{"formula": "H-terminated Si(001)-(2×1) under +1.5% in-plane strain", "case": "reaction BH3(g) + H* → BH2* + H2(g) (exchange with a surface group; the two bonds swap partners) at a surface Si atom, surface cell area 2.44 nm²", "xc": "rev-vdW-DF2//r2SCAN+rVV10", "remark": "not checked against measurements", "precursor-state adsorption energy before reaction (negative = bound) [eV]": -0.83, "reaction energy ΔE, separated reactants → separated products [eV]": -0.15, "reaction energy excluding product desorption (separated reactants to adsorbed products) [eV]": -0.14, "energy required to desorb the gaseous product [eV]": -0.01}
{"formula": "CH₃C(CH₃)NC(CH₃)(O)O(ads) → CH₃C(CH₃)NC(CH₃)O(ads) + O(ads) on the Cu(111) surface", "xc": "rev-vdW-DF2", "stretched C-O bond length in the TS geometry (bond breaking) [Å]": 1.91, "rigid-slab imaginary frequency at the first-order saddle point, given as a positive number [cm-1]": 245, "transition-state net Bader charge of the adsorbate [e]": -1.08, "ΔE_ZPE‡ for the forward reaction [eV]": -0.04}
{"formula": "Si₂H₆* → SiH₃SiH₂* + H* on acac-precovered Rh(111) (1.9 acac/nm²)", "case": "1.57 nm² cell, acac: acetylacetonate", "xc": "rev-vdW-DF2", "remark": "this method missed its lab check on clean surfaces' barriers; a bond is so stretched that an adsorbate may be little more than its pieces; an adsorbed state may be short-lived; the saddle is mainly another motion than the bond's breaking", "activation energy of the reverse reaction from the separately adsorbed products [eV]": 4.54}
{"formula": "hexagonal gallium nitride", "case": "lithium-for-gallium substitution (Li_Ga), charge +1, spin 3/2, about Cs symmetry, nucleus: Ga with 4 N at 1.92 to 1.95 Å, 1.95 Å from the atom with the most spin, mean of 4 alike", "xc": "DD-PBE0 on HSE06 geometries", "remark": "a lower, rearranged state exists; the ground state is unsure; the isotropic part lacks core polarization", "A_iso(⁶⁹Ga) [MHz]": -34.2, "Ga-69 dipolar hyperfine constant A_dip (A∥ = A_iso + 2A_dip) [MHz]": 0.76}
{"formula": "gaseous GeMe2(OMe)", "case": "name: methoxodimethylgermanium", "xc": "ωB97M-V//ωB97X-D3(BJ)", "Ge 4p character of the vertically ionized orbital [%]": 49, "Ge 4s character of the vertically ionized orbital [%]": 14, "C 2p character of the vertically ionized orbital [%]": 12, "O 2p character of the vertically ionized orbital [%]": 12, "H 1s character of the vertically ionized orbital [%]": 7, "r_rms of the orbital vacated on vertical ionisation [Å]": 1.8}
{"formula": "aqueous species Zr(C₂O₄)(OH)₃(H₂O)⁻", "case": "distorted octahedral, singlet, ligand bound by 2 carboxyl O; ligand, in any protonation state: oxalate", "xc": "B3LYP-D4/C-PCM with no outer waters", "harmonic wavenumber of the highest-frequency mode [cm-1]": 3843}
{"formula": "NO on p(2×2)-O/Ir(111), 0.25 ML O in fcc hollows", "case": "adsorbed as the whole molecule, 0.98 per square nanometre", "xc": "r2SCAN+rVV10", "shortest bond from adsorbate N to surface Ir [Å]": 1.75, "maximum change in N–O bond length upon adsorption [Å]": 0.000}
{"formula": "outward diffusion of O at the Si-terminated TaSi2(10-12) surface", "case": "the most weakly bound atom of an adsorbed layer of 4.9 O atoms/nm² (5 per cell), with the others left on the surface, from its most stable site up to 2.15 Å deep to that on the surface", "xc": "r2SCAN+rVV10 on rescaled rev-vdW-DF2 geometries", "remark": "not checked against measurements; the saddle leads to a state with a displaced host atom", "overall energy barrier without zero-point correction [eV]": 0.71}
{"formula": "niobium carbide", "sg": "#225", "case": "tungsten hopping between interstitial positions", "xc": "DFT (r2SCAN)", "Q_Bader(W), lowest-energy state [e]": 0.92, "μ(W) in the lowest-energy state [Bohr magnetons]": 0.0, "defect-induced volume change upon relaxation, lowest-energy state [Å^3]": 27.1, "shortest W-C distance in the lowest-energy state [Å]": 1.98, "shortest W-Nb distance in the lowest-energy state [Å]": 2.28}
{"formula": "monolayer SnS₂ supported by a polar CuInP₂Se₆ monolayer", "case": "SnS₂(√3×√3)/polar layer(1×1), interlayer twist 30°, polar layer strained to commensurability, its Cu side at the interface, its dipole toward the interface", "xc": "rev-vdW-DF2 with spin-orbit coupling", "remark": "not checked against measurements", "valence band maximum of SnS₂ relative to that of the polar layer [eV]": -1.266, "valence band edge Ev of SnS₂ referenced to the vacuum level beneath the polar layer [eV]": -6.993, "SnS₂ CBM referenced to the vacuum level on the polar-layer side [eV]": -5.441}
{"formula": "a-InGaZnO (In:Ga:Zn = 2:1:1)", "case": "In atom (bonded to 5 O; to 6 O without the defect; 2.43 Å from the defect) at an O vacancy (charge +2; the missing O was bonded to 2 In, 1 Ga and 1 Zn; nearest metals Zn at 2.2 Å, Ga at 2.4 Å, In at 2.4 Å, In at 2.6 Å and Zn at 3.5 Å)", "xc": "DFT (r2SCAN)", "remark": "not checked against measurements; a learned potential made the glass; without the cell's charged background, about 0.2 eV higher per unit of positive charge; with the core hole its sign may differ", "initial-state indium 1s core-electron binding energy minus its mean value in the film without defects [eV]": 0.09, "initial-state contribution to the In 1s binding energy shift, referenced to the same atom with no defect present [eV]": 0.37}
{"formula": "amorphous In-Ga-Zn oxide (In:Ga:Zn = 1:1:2)", "case": "In atom (with a share of the trapped electrons; neighbours O at 2.20, 2.24, 2.27 and 2.33 Å; nearest metal Zn at 2.77 Å; 1.72 Å from the defect) at an O vacancy (charge 0; the missing O was bonded to 2 In and 2 Zn; nearest metals Zn at 1.7 Å, In at 1.7 Å, In at 2.3 Å, Zn at 3.0 Å and Ga at 3.5 Å)", "xc": "LAK on r2SCAN geometries", "remark": "such values missed their lab check, which had only other elements; a learned potential made the glass; the structure isn't a minimum in HSE06; the sign means little, as η is near 1", "¹¹⁵In NMR quadrupolar coupling parameter C_Q [MHz]": 204, "quadrupolar asymmetry parameter ηQ": 0.92}